Calculated properties

Within r²SCAN molecular dynamics, the recoil ejection of MoN from the surface of clean Mo(110) + 4.8 N/nm² (MoN with its shared ligands kicked outward normal to the surface, its Mo bonded to 10 surface Mo and 1 surface N atoms, its N atoms making 2 bonds to surface Mo, Mo 0.94 Å under the uppermost atom, 0.84 nm², 0 K, one run at 10.92 eV recoil, fragment being the kicked atoms carrying any ligands that held on, minus any that split away) is found to have a normal-component kinetic energy of the leaving fragment at 143.53 fs of 1.12 eV and a normal-component kinetic energy of the leaving fragment at 191.17 fs of 0.45 eV.

Within LAK on r²SCAN geometries, an O atom (bonded to 1 In and 2 Ga; 3.18 Å from the defect) at an O vacancy holding one H (charge -1; as H on metal; the missing O was bonded to 2 In, 1 Ga and 1 Zn; nearest metals In at 2.1 Å, Zn at 2.1 Å, Ga at 2.3 Å, In at 2.9 Å and Ga at 3.4 Å) in amorphous In-Ga-Zn oxide (In:Ga:Zn = 2:3:1) (remark: such values missed their lab check; a learned potential made the glass; it may ionize in a larger cell; metals trap two of the electrons, and in HSE06 such forms are almost never as stable as charge +1) is found to have a ¹⁷O quadrupole coupling constant (C_Q) of 5.44 MHz.

Within CCSD(T)//ωB97X-D3(BJ), the gas-phase ion-pair process e⁻ + Fe(CO)(NO)2 → Fe(CO)(NO)⁺ + NO⁻ + e⁻ (remark: not checked against measurements; a ground state's spin is unsure) is found to have a 0 K thermochemical limit for the reaction of 9.18 eV.

Within HSE06 on r²SCAN geometries, an O atom (bonded to 3 In and 1 Ga; 3.95 Å from the defect) at interstitial H (charge +1; as a hydroxyl; nearest metals Ga at 2.5 Å, In at 2.6 Å, Ga at 2.6 Å, Ga at 2.7 Å and In at 2.8 Å) in amorphous indium gallium oxide with an atomic In:Ga ratio of 1:1 (remark: such values missed their lab check; a learned potential made the glass; includes a lasting rearrangement of the glass) is found to have a ¹⁷O quadrupole coupling constant (C_Q) of -2.33 MHz.